First-principles data

alpha-Al2O3 [R-3c], Cl_O–Ga_Al pair, in its lowest form at each charge by DD-r2SCAN (remark: not checked against measurements) => relaxation volume (charge -1, Fermi level at the valence band top) 24.4 Å³, relaxation volume (charge -1, Fermi level at the conduction band bottom) 16.4 Å³, slope of the formation energy with tensile biaxial strain in the (001) plane (charge -1, Fermi level at the valence band top) -856 meV/%, slope of the formation energy with tensile strain under uniaxial stress along [100] (charge -1, Fermi level at the valence band top, minimum over orientations) -340 meV/%, slope of the formation energy with tensile strain under uniaxial stress along [100] (charge -1, Fermi level at the valence band top, maximum over orientations) -263 meV/%
(101) face of alpha-cristobalite SiO2 carrying 4.9 hydroxyls per square nanometre as single silanols, C atom (in a molecule with no bond to the surface; bonded to 3 H and C; one of 3 alike) of intact adsorbed tBuOH, coverage 0.61 per nm² by r2SCAN ΔSCF on r2SCAN+rVV10 geometries (remark: its lab check passed, but had no case like this) => core-level C 1s binding energy (from the vacuum level of the adsorbate-free surface, calibrated to one measured line) 290.62 eV
wurtzite AlN [P63mc], O on N's site next to Y on Al's site, charge +1, atom: O with 3 Al at 1.89 to 1.92 Å and 1 Y at 2.19 Å, part of the defect by HSE06 ΔSCF on r2SCAN geometries (remark: such values missed their lab check) => core-level O 1s binding-energy shift (relative to O on N's site at charge +1) -0.37 eV
Rh in place of one Si atom 4.2 Å below the Si-terminated MnP-type RhSi(011) surface, axes b < a < c by rev-vdW-DF2 => height of Rh above the clean surface's top atoms -4.19 Å, displacement of Rh from the lattice site 0.26 Å, distance from Rh to the nearest Si 2.36 Å, distance from Rh to the nearest Rh 2.57 Å, Bader charge of Rh -0.47 e, largest displacement of a host atom 0.36 Å
4H-SiC, Be_Si–O_i pair, 4H polytype, charge -1, Cs symmetry, local vibrational mode: the 2nd highest of 4, mostly of atoms other than the defect's O and Be by PBEsol at r2SCAN's lattice => harmonic wavenumber 1000 cm-1
amorphous indium zinc oxide (In:Zn = 1:3 in atomic ratio) with interstitial chlorine, Fermi level at the conduction band minimum, against ½Cl2 by DD-PBE0 (remark: a learned potential made the glass; not checked against measurements) => standard deviation over sites of the formation energy (charge -1) 0.24 eV
polar orthorhombic Hf0.5Zr0.5O2 (space group 29) with a cation-site Ti fraction of 12.5%, (111) film at 0% biaxial strain, one quasi-random Hf14Zr14Ti4O64 cell, uniform polarization reversal with oxygen crossing the cation planes, through Pbcm by r2SCAN+rVV10 => mean travel of the anions relative to the cations 0.707 Å, effective charge of an anion over its travel -2.03 e
interstitial oxygen near the interface between amorphous Al2O3 and the underlying amorphous In3GaZn2O8, 2.6 Å into the amorphous In3GaZn2O8 from interface 2, bonded to 1 O + 1 Zn at charge +1, bonded to 1 Ga + 1 In + 1 Zn at charge -2 by TASK (remark: one site in one model; the glass itself may hold the carrier; its depth differs with its charge; the same calculation in HSE06 missed its lab check) => transition level above valence band of amorphous In3GaZn2O8 (0/-2) 0.48 eV
wurtzite GaN, point defect Rh_i, charge +2, spin 1/2, about Cs symmetry, nucleus: Ga with 4 N at 1.94 Å, 4.19 Å from the atom with the most spin by HSE06 (remark: the isotropic part lacks core polarization) => isotropic ⁶⁹Ga hyperfine coupling a 149 MHz, axial ⁶⁹Ga hyperfine coupling b (A∥ = a + 2b) 12.7 MHz
the reaction HCOOH* → CHOH* + O* on Ru(10-15) precovered with 2.4 Me-amd per nm², 1.69 nm² cell, Me-amd: N,N'-dimethylacetamidinate by rev-vdW-DF2 => O-C distance in the transition state (breaking bond) 1.89 Å, magnitude of the transition state's imaginary frequency (rigid slab) 291 cm-1, net Bader charge on the adsorbate in the transition state -0.77 e, zero-point correction to the forward barrier -0.06 eV
monoclinic ZrO2 [P21/c], Nb on Zr's site, charge -1, spin 1, about C1 symmetry, nucleus: Nb with 7 O at 2.11 to 2.28 Å, part of the defect and with the most spin by HSE06 (remark: transition-metal guests' couplings missed their lab check; much of the isotropic part may be the PAW potential's error; the PAW potential put a test molecule's isotropic part far off; the orbital term is left out, and may be large) => principal ⁹³Nb hyperfine value (smallest in size) -202 MHz, principal ⁹³Nb hyperfine value (middle in size) -255 MHz, principal ⁹³Nb hyperfine value (largest in size) -299 MHz, core-polarization part of the isotropic ⁹³Nb hyperfine coupling -43.2 MHz
MFM capacitor of tetragonal (P4mm) PbZr0.5Ti0.5O3 (001) with its Ir-terminated IrAl(001) top and bottom electrodes shorted, 16 cation planes thick, ending in (Zr,Ti)O2 below and PbO above, ordered alloy, CsCl-type IrAl strained to fit the film, abrupt single-domain model, polarized toward the top interface by RPBE on r2SCAN+rVV10 geometries (remark: not checked against measurements; the electrode is strained by up to 5.7%; sensitive to the k-mesh) => out-of-plane electric field in the film (negative if it opposes the polarization) -0.3 MV/cm